Calculated properties

At the RPBE//rev-vdW-DF2 level, TaBr₅ adsorbed on the C₂H₅-precovered Al-terminated Al₃Ta(110) surface (5.0 C₂H₅/nm²) (1.4 nm² surface supercell) (remark: the same calculation in rev-vdW-DF2 missed its lab check on clean surfaces) shows an adsorption energy (negative if bound) of 0.37 eV.